First-principles data

| compound | symmetry | system | functional | remark | result |
|---|---|---|---|---|---|
| Ga–P bond scission in Ga(OH)2(H2O)-PH2, a molecular model of GaP, via acidic hydrolysis with H3O⁺ in water | - | 4 extra explicit H2O, [etchant] = 1 M, hydrolysis pathway | LC-ωPBE-D3(BJ)/SMD//B3LYP-D4 | this method missed its lab check; the change with temperature is unreliable; the metal has fewer neighbors than in many solids, so may react far more easily than its film; the metal may hold too few waters; ωB97M-V's barriers on metals are below measured ones | log10 k (Eyring, per bond, k in s⁻¹, 80 °C, 1 M etchant) 4.7; log10 k (Eyring, per bond, k in s⁻¹, 160 °C, 1 M etchant) 5.2 |
| (101)-oriented α-cristobalite SiO2 with single ≡Si–OH groups at a surface concentration of 4.9 nm⁻² | - | HfCl4 adsorbed, 1.63 nm² periodic slab model | transition-state theory on r2SCAN+rVV10 | not checked against measurements | k_B T² d ln k_des/dT for molecular desorption at 250 °C 1.10 eV; log10 of the desorption prefactor of the molecularly adsorbed species in s⁻¹ at 250 °C 17.9; lg(k_des/s⁻¹), molecular desorption, T = 150 °C 4.8; lg(k_des/s⁻¹), molecular desorption, T = 250 °C 7.3; lg(k_des/s⁻¹), molecular desorption, T = 350 °C 9.0; lg(k_des/s⁻¹), molecular desorption, T = 450 °C 10.2 |
| beta-brass (CuZn) | Pm-3m | (001) top surface, current along [100], single crystal with fully diffuse surfaces | r2SCAN + a Boltzmann size-effect model | not checked against measurements; its bulk resistivity comes from a calculation that missed its lab check | thin-film resistivity at 295 K and 5 nm thickness 10.6 μΩ cm; thin-film resistivity at 295 K and 10 nm thickness 7.42 μΩ cm; thin-film resistivity at 295 K and 20 nm thickness 5.67 μΩ cm |
| monoclinic HfO2 | No. 14 | H_i–Sr_Hf complex, total magnetic moment 1 μB for q = 0 and 0 μB for q = -1 | r2SCAN | one charge is never the lowest (negative U); such values missed their lab check | effective phonon frequency ħΩ for charge state 0 in the 0/-1 configuration coordinate diagram 24 meV; Franck–Condon relaxation energy in charge state -1 after a vertical transition from charge state 0 1.40 eV; dimensionless Huang–Rhys coupling constant S for the defect relaxing in charge state -1 from its charge 0 geometry 45; effective phonon frequency ħΩ for charge state -1 in the 0/-1 configuration coordinate diagram 27 meV; 0 K emission peak width (FWHM) for capture of a CBM electron by the 0 charge state 0.59 eV |
| amorphous In-Ga-Zn-O (In:Ga:Zn = 4:2:3) | - | O atom (bonded to 3 In and 1 Zn; 2.53 Å from the defect) at an O vacancy (charge 0; the missing O was bonded to 4 In; nearest metals In at 2.2 Å, In at 2.2 Å, In at 2.4 Å, In at 2.4 Å and In at 3.1 Å) | r2SCAN | not checked against measurements; a learned potential made the glass; with the core hole its sign may differ | initial-state ΔBE(O 1s) vs. the O mean in the defect-free film -0.15 eV; initial-state O 1s core-level binding energy shift relative to the same atom in the defect-free structure 0.12 eV |
| a-InZnO (In:Zn = 1:1) | - | Zn atom (bonded to 4 O; 2.49 Å from the defect) at interstitial H (charge -1; as a hydroxyl; nearest metals Zn at 2.4 Å, Zn at 2.4 Å, Zn at 2.5 Å, In at 2.7 Å and In at 3.0 Å) | LAK on r2SCAN geometries | such values missed their lab check; a learned potential made the glass; it may ionize in a larger cell; metals trap two of the electrons, and in HSE06 such forms are almost never as stable as charge +1 | ⁶⁷Zn quadrupolar coupling constant C_Q 18.1 MHz |
| C_O close to the interface of the a-SiO2/a-InGaZnO4 heterostructure, model no. 2 | - | a-InGaZnO4 side of interface 1, d = 2.0 Å | TASK | one site in one model; a metastable level in HSE06; a nearby site is lower; a lower state of another sort isn't counted; includes a wider rearrangement of the stack; the same calculation in HSE06 missed its lab check | +2/+1 trap level above the valence band edge of amorphous InGaZnO4 1.41 eV |
| aqueous conversion of [TiO(C2H4NO2)(OH)2(H2O)]⁻ (distorted octahedral, singlet, ligand bound by 1 amine N and 1 carboxyl O) to [Ti(C2H4NO2)(OH)4]⁻ (octahedral, singlet, ligand bound by 1 amine N and 1 carboxyl O) | - | balanced by liquid water; ligand, in any protonation state: glycinate | ωB97M-V/SMD//B3LYP-D4 with no outer waters | not checked against measurements | Gibbs energy change under standard-state conditions at 25 °C 1.2 kJ/mol |
| the gas-phase dissociation FeO(OH)2⁺ → FeO(OH)⁺ + OH | - | - | ωB97M-V//ωB97X-D3(BJ) | not checked against measurements; a ground state's spin is unsure; spin-contaminated | energy change on dissociation at 0 K 2.36 eV |
| exchange reaction MoO2Br2(g) + SiH2I2(g) → MoO2BrI(g) + SiH2BrI(g) | - | - | transition-state theory with Eckart tunneling on PW6B95-D3(BJ)//ωB97X-D3(BJ) | not checked against measurements | log₁₀ of the second-order rate constant (cm³ molecule⁻¹ s⁻¹) in the infinite-pressure limit at 100 °C -27.8; log₁₀ of the second-order rate constant (cm³ molecule⁻¹ s⁻¹) in the infinite-pressure limit at 200 °C -25.2; log₁₀ of the second-order rate constant (cm³ molecule⁻¹ s⁻¹) in the infinite-pressure limit at 300 °C -23.5; log₁₀ of the second-order rate constant (cm³ molecule⁻¹ s⁻¹) in the infinite-pressure limit at 400 °C -22.3 |
| amorphous InGaZnO4 | - | O atom (bonded to 2 In and 2 Ga; 3.43 Å from the defect) at interstitial H (charge -1; as a hydroxyl; nearest metals Ga at 2.2 Å, Zn at 2.3 Å, Ga at 2.7 Å, Ga at 2.7 Å and In at 3.0 Å) | LAK on r2SCAN geometries | such values missed their lab check; a learned potential made the glass; metals trap two of the electrons, and in HSE06 such forms are almost never as stable as charge +1; the sign means little, as η is near 1 | electric quadrupole coupling constant C_Q of the O-17 nucleus -2.66 MHz |
| clean copper (111) surface | - | reaction Ta(NMe2)5 → Ta(NMe2)4* + NMe2* (Ta(NMe2)5 = pentakis(dimethylamido)tantalum), surface cell area 0.88 nm², p = 10 Pa | transition-state theory on r2SCAN+rVV10 | this method missed its lab check on sticking probabilities; crowded by its periodic images; the product can fall back, so it assumes a further step that takes 1 s; with estimated vibrations | log10 of the site-normalised net rate (s⁻¹) at 150 °C, parallel reactions not considered -6.1; log10 of the site-normalised net rate (s⁻¹) at 250 °C, parallel reactions not considered -6.7; log10 of the site-normalised net rate (s⁻¹) at 350 °C, parallel reactions not considered -8.0; log10 of the site-normalised net rate (s⁻¹) at 450 °C, parallel reactions not considered -8.9 |